Computed values

At the r²SCAN level, Co on C's site in 3C-SiC (F-43m) (charge +1, Co relaxed off the site, like an interstitial beside a vacancy) shows an interatomic distance from Co to each of its 3 nearest Si among the neighbours of Co and of its original site of 2.08 Å, a Co–Si stretching force constant for the 3 nearest Si atoms among the neighbors of Co and of its initial site of 13.0 eV/Å², an interatomic distance from Co to each of its 3 nearest C among the neighbours of Co and of its original site of 2.19 Å, a Co–C stretching force constant for the 3 nearest C atoms among the neighbors of Co and of its initial site of 3.3 eV/Å², a Co–Si distance (4th nearest Si among the neighbors of Co and of its original site) of 3.10 Å and a stretching constant k(Co–Si) for the 4th nearest Si among atoms neighboring Co or its starting site of -3.4 eV/Å².